Simulation summary

| Formula | Symmetry | System | Theory | Remark | Result |
|---|---|---|---|---|---|
| GaAl2BP4 | P3m1 | +0.5% biaxial strain in the (0001) plane | DFT-LDA | - | calculated band-gap energy 0.72 eV |
| MgCdZnSe3 | Imm2 | - | DD-r²SCANH | - | calculated band-gap energy 2.84 eV |
| Mn3FeAg2Al6 | #107 | - | r2SCAN meta-GGA | doubtful: the cell isn't fully relaxed | atomic volume 14.1 Å³ per atom |
| LuCuSe2 | R-3m | - | HSE06 hybrid DFT | - | calculated min. direct gap 3.464 eV |
| KBaSb | #129 | - | r2SCAN meta-GGA | - | absorption edge at α = 10 μm⁻¹ 2.146 eV; R(589 nm) 29.78 %; 589 nm refractive index 3.347; k (589 nm) 0.412; 193 nm refractive index 0.928; k (193 nm) 1.227 |
| LuInO3 | #74 | - | BLYP+D3 | - | calculated band-gap energy 1.82 eV |
| In2GaAlAs3P | Cm | - | r2SCAN meta-GGA | - | atomic volume 24.8 Å³ per atom |
| ordered InP0.75As0.25 | #156 | uniaxially strained by +1.6% along [0001] | HSE06 hybrid DFT | - | lattice parameter a 4.188 angstrom; cell parameter along the c axis 14.01 angstrom; crystal density 4.893 g/cm^3; average nearest-neighbour interatomic distance 2.576 angstrom; shortest P–neighbor distance in the first coordination shell 2.569 angstrom; maximum first-shell P–neighbour separation r_max 2.585 angstrom |
| Cd2Zn2S3Te | #156 | - | MACE-MPA-0 (machine-learned potential) | - | elastic tensor component C44 10.78 GPa; Poisson's ratio νH in the Hill approximation 0.364; longitudinal wave speed cL in a polycrystal 3.656 km s⁻¹; shear sound speed (polycrystalline) 1.691 km s⁻¹; Debye temperature from elastic wave velocities 193.1 K |
| Mg3ZnSe4 | Cmmm | - | DFT (PBEsol) | - | isotropic shear modulus μ (Hill approximation) 39.05 GPa; E_Hill 98.31 GPa; Poisson's ratio νH in the Hill approximation 0.259; longitudinal wave speed cL in a polycrystal 5.018 km s⁻¹; shear sound speed (polycrystalline) 2.862 km s⁻¹ |
| ZrZnSn | P63/mmc | - | AM05 | - | density of states within about 0.2 eV of the Fermi energy 0.797 states/eV per atom |
| LaRu2GeAs | #107 | - | DFT (PBEsol) | - | elastic tensor component C33 185.2 GPa; elastic tensor component C44 74.97 GPa; isotropically averaged Drude plasma energy 3.956 eV; unscreened plasma energy in the basal plane 3.033 eV; Drude plasma energy ħω_p along the c axis 5.344 eV; orientation-averaged ρλ product 16.09 10⁻¹⁶ Ω m² |
| Zr2S3Te | P3m1 | - | rev-vdW-DF2 | - | calculated band-gap energy 0.00 eV |
| Ga2Al2PSb3 | R3m | - | PET-MAD-S 1.6 (machine-learned potential) | - | E_form -0.26 eV per atom |
| BeSnPAs | Cc | - | r2SCAN meta-GGA | - | E_form -0.28 eV per atom |
| Cd3Zn3SeTe5 | #156 | at a pressure of 0.5 GPa | PET-MAD-S 1.6 (machine-learned potential) | without LO-TO splitting | top zone-centre optical mode 219 cm^-1 |
| zinc-blende MgSe | F-43m | - | PET-OMAD-S (machine-learned potential) | without LO-TO splitting | top zone-centre optical mode 265 cm^-1 |
| InAl2AsSb2 | #156 | - | r2SCAN meta-GGA | - | lattice parameter a 4.336 angstrom; cell parameter along the c axis 10.70 angstrom; crystal density 4.646 g/cm^3; average nearest-neighbour interatomic distance 2.634 angstrom |
| AlBiSe | #11 | uniaxially strained by +1.2% along [010] | r²SCAN+D3(BJ) | - | lowest zone-center optical phonon frequency (negative if imaginary) 50.02 cm^-1 |
| ordered Sc0.625Ga0.375N | #47 | - | DFT (PBEsol) | - | shear sound speed (polycrystalline) 5.095 km s⁻¹; Debye temperature from elastic wave velocities 764.5 K |
| MgZn4S3Se2 | #160 | - | r2SCAN meta-GGA | - | lowest zone-center optical phonon frequency (negative if imaginary) 40.75 cm^-1; mean phonon thermal conductivity κph at a temperature of 300 K 11.74 W m-1 K-1; basal-plane (⊥ c) lattice thermal conductivity at room temperature 13.28 W m-1 K-1; average lattice thermal conductivity of the isotopically pure crystal at room temperature 12.41 W m-1 K-1 |
| L12 Pd3Sn | Pm-3m | -1.5% biaxial strain in the (111) plane | SG4 | - | lowest zone-center optical phonon frequency (negative if imaginary) 117.2 cm^-1 |
| LiScIrP | #216 | - | r2SCAN meta-GGA | - | harmonic mean of the directional hole effective masses 0.260 m_0 |
| CaRh3GaGe | #187 | - | HSE06 hybrid DFT | doubtful | density of states within about 0.2 eV of the Fermi energy 0.371 states/eV per atom |